Simulation summary

Calculations on the reaction Ir(EtCp)(chd)* → Ir(cyclo[CH2CHCHCHCHCH])(EtCp)* + H* on Ir(111) precovered with 5.6 CO per nm² (1.61 nm² cell, chd: 1,3-cyclohexadiene) with rev-vdW-DF2 yield a C-H bond length in the transition state (breaking bond) of 1.52 Å, an absolute value of the transition-state imaginary frequency, frozen slab of 546 cm^-1, a net QTAIM charge on the adsorbate in the transition state of 0.68 e and a ZPE correction to the forward barrier of -0.14 eV.